- MgAl2O4 spinel: r²SCAN+rVV10 formation energy -3.32 eV atom⁻¹; vs experiment: formation enthalpy -2310.4 kJ/mol (298 K)